Computed values

| Crystal | Space group | Case | Theory | Result |
|---|---|---|---|---|
| InAgRb2Cl6 double perovskite | - | - | PBE0 | band gap by PBE0 3.03 eV |
| SnZr6BAs | P-6 | - | DFT-r2SCAN | volume 19.8 Å³/atom |
| Ba(OH)Cl·2H2O | P4/nmm | - | DFT-HSE06 | theoretical least direct gap 6.08 eV |
| manganese distannide (MnSn2) | I4/mcm | - | DFT-r2SCAN | density 7.68 g/cm³; energy above competing phases 49 meV/atom; cohesive energy 3.23 eV/atom; states at Fermi level 0.36 per eV per atom |
| Bi2LaO4I | P4/mmm | ISPIN = 1 | DFT-PBE | formation energy -1.88 eV/atom |
| Tl3CrCl5 | P4bm | - | r2SCAN+U+rVV10 | magnetic moment 0.00 μB/atom |
| Zn3La | Cmcm | - | DFT-PBE | density 6.77 g/cm³ |
| sodium orthotantalate (Na3TaO4) | P2/c | - | DFT-PBE | density 5.19 g/cm³; energy above competing phases -77 meV/atom; cohesive energy 5.27 eV/atom |
| Sn2Ni2ZrSc | R3m | - | DFT-r2SCAN | volume 19.2 Å³/atom |
| SnAg2Na2O4 | C2/m | - | DFT-HSE06 | theoretical band gap 1.92 eV |
| Au4UBa | P6/mmm | - | DFT-PBE | density 12.42 g/cm³; energy above competing phases 81 meV/atom; cohesive energy 3.85 eV/atom; states at Fermi level 1.28 per eV per atom |
| Ti2Sr2BaO7 | I4/mmm | - | DFT-r2SCAN | formation energy -3.37 eV/atom |
| aluminum vanadate (AlVO4) | I41md | - | DFT-r2SCAN | density 4.24 g/cm³; energy above competing phases 92 meV/atom; cohesive energy 6.04 eV/atom |
| NbInO3 | R3m | - | DFT-r2SCAN | formation energy -2.17 eV/atom |
| LuBi2U3Te3 | P63/mcm | - | r2SCAN+rVV10 | volume 28.6 Å³/atom |
| Li2GaCrO4 | P2/c | - | r2SCAN+U | magnetic moment 0.00 μB/atom |